formula & space group & system & theory & remark & result \\
\hline
Cs$_{2}$POF$_{5}$ & I4mm & - & SevenNet-l3i5 (machine-learned potential) & - & bulk modulus K 16 GPa \\
Rb$_{2}$FeRuO$_{6}$ & R3m & - & rMS-RPBEl & doubtful: it includes the strain energy of another functional's geometry & E$_{mix}$ (ref. RbRuO$_{3}$ and RbFeO$_{3}$, both R$\bar{3}$m) -50.61 meV atom⁻¹ \\
Ag2LiRhH6 & Fm-3m & - & vdW-DF3-opt1 & - & heat of formation -0.02 eV per atom \\
Cd3PBrI2 & Pm & -0.75% uniaxial strain along [010] & CHGNet 0.3.0 (machine-learned potential) & - & V/N 37.5 Å3/atom \\
Mg$_{3}$Y$_{2}$La & P4/mmm & - & r2SCAN meta-GGA & - & calculated energy band gap 0.00 eV \\
Ag$_{2}$TeI$_{4}$ & I4/m & - & MACE-MPA-0 (machine-learned potential) & - & V/N 40.3 Å3/atom \\
HfTi$_{2}$Ru$_{3}$ & P4/mmm & - & r2SCAN meta-GGA & - & mean density of states in a window of roughly ±0.2 eV centred on E$_{F}$ 0.217 states/eV per atom \\
In$_{2}$BP$_{3}$ & I$\bar{4}$m2 & -0.5% biaxial strain in the (001) plane & M11 & - & calculated E$_{g}$^dir 5.484 eV \\
MgCdHgS$_{3}$ & P$\bar{4}$m2 & - & DFT (PBEsol) & - & θ$_{D}$^el 214.8 K \\
Ta4VCN4 & P3m1 & - & r2SCAN meta-GGA & - & phonon contribution to the basal-plane electrical resistivity at room temperature 22.18 μΩ-cm; λ$_{ep}$ 0.306; average distance an electron travels between collisions at room temperature 7.507 nm \\
RbK₂TlBr₄ & P2/m & under biaxial strain of +2.4% in the (001) plane & r2SCAN meta-GGA & - & a 8.389 angstrom; b lattice parameter 4.848 angstrom; c-axis lattice parameter 8.047 angstrom; mass density 3.721 g/cc; mean nearest-neighbour (NN) spacing 3.345 angstrom; shortest bond length from Rb to its first coordination sphere 3.429 angstrom \\
SnBeSeTe & P6$_{3}$mc & - & BEEF-vdW & without LO-TO splitting & highest optical phonon frequency at Γ 448 cm-1 \\
Ti$_{4}$MgC$_{2}$P & P$\bar{6}$m2 & - & r2SCAN meta-GGA & - & V/N 14.1 Å3/atom \\
Pt$_{2}$Cu$_{5}$Ni & I4/mmm & -1% biaxial strain in the (100) plane & EAM (force field) & - & strain energy per atom 2.135 meV atom⁻¹; mean in-plane stress σ$_{∥}$ (positive = tensile) -2.966 GPa \\
Hg$_{5}$MgS$_{4}$Te$_{2}$ & P3m1 & - & MACE-MPA-0 (machine-learned potential) & - & C$_{44}$ 11.94 GPa; Hill-averaged Poisson ratio 0.352; longitudinal acoustic velocity (polycrystalline average) 2.992 km/s; polycrystalline transverse sound velocity 1.431 km/s; θ$_{D}$^el 155.0 K \\
In$_{4}$PAs$_{2}$Sb & R3m & - & r2SCAN meta-GGA & - & V/N 29.4 Å3/atom \\